We ran revPBE on LiAg2Ga (space group Fm-3m) and found that its calculated electronic band gap is 0.00 eV.

We ran PBE0@PBE on the (110) surface of Pb6S3SeTe2 (space group P2/m) (7.6 Å film) and found that its calculated electronic band gap is 1.90 eV.

When the Hf_Zr defect in ZrWC (space group #156) (1/9 substitution) is calculated with PBE, the density of states within about 0.4 eV of the Fermi energy is 0.539 states/eV per atom.

We ran PBEsol on the (001) surface of PdNi2 (space group C2/c) (4.2 Å film) and found that its total magnetic moment per atom is 0.60 Bohr magnetons per atom.

We ran PBE on a neutral N vacancy (site 3 of 6) in InGaN2 (space group P3m1) (36-atom cell, from the pure elements) and found that its ΔE_f is 1.11 eV.

We ran LDA on a (100) film of NiPt (about 9 Å thick ({111} on the underlying cubic axes), with Cu for the outermost Pt) and found that its electron work function is 5.22 eV.

We ran r2SCAN on the (11-20) facet of In2GaAl2As5 (space group #160) (thickness t = 4.1 Å) and found that its surface energy per unit area is 0.54 J/m2.

We ran HSE06@PBE on the (110) facet of zircon-type HfSiO4 (thickness t = 9.4 Å) and found that its E_vac − E_VBM is 9.18 eV.

When the (010) facet of W3MoSi8 (space group #65) (thickness t = 11.7 Å) is calculated with r2SCAN, the surface energy per unit area is 2.62 J/m2.

We ran SCAN on the (11-20) facet of SnGeSi4 (space group #156) (H-terminated 8.1 Å slab) (remark: doubtful: it includes the strain energy of another functional's geometry) and found that its surface energy γ relative to the bulk crystal and gas-phase H2 is 0.112 J/m2.

When the (001) facet of scheelite ZrGeO4 (thickness t = 10.7 Å) is calculated with LDA, the EA is 4.31 eV.

We ran PBE on the neutral v_Cs defect in hexagonal CsNiF3 (space group #194) (30-atom simulation cell) and found that its calculated largest gap near E_F is 1.600 eV and its calculated HOMO-LUMO energy gap ΔE_HL is 0.000 eV.

When the (11-20) surface of CdZnSe2 (space group P3m1) (12.4 Å film) is calculated with PBEsol, the E_vac − E_VBM is 5.69 eV.

When the neutral v_Ru defect in cubic RuTe2 (24-atom simulation cell) is calculated with r2SCAN, the density of states within about 0.4 eV of the Fermi energy is 0.386 states/eV per atom.

We ran PBEsol on In2Al2S5O (space group #5) and found that its minimum distance between any two atoms is 2.046 Å.

When Pt3CuAl4 (space group R3) is calculated with PET-OMAD-S (machine-learned potential), the modulus of rigidity (Hill average) is 60.55 GPa, the VRH-averaged elastic modulus E is 161.9 GPa, the elastic constant C11 is 253.1 GPa, the elastic constant C12 is 126.1 GPa, the elastic constant C13 is 123.4 GPa and the elastic constant C33 is 238.0 GPa.